Calculated properties

formula, space group, system, method, result
CaLaMn₄As₄, No. 123, -, GGA-PBEsol, E_form -0.64 eV atom⁻¹
FeV₂S₆, No. 12, uniaxial [010] strain of +1%, r2SCAN+D3(BJ), "density of states within about 0.2 eV of the Fermi energy 0.333 states/eV per atom; strain energy E_s 0.503 meV atom⁻¹; σ (uniaxial, tension positive) 0.934 GPa"